With HSE06+D3(BJ), we obtain for GeBiSe3 (space group R-3) a volume of 26.2 Å³/atom. Calculations on cubic FeTaF6 (space group Fm-3m) (+2% uniaxial strain along [001]) with r2SCAN+rVV10 yield a volume of 16.3 Å³/atom.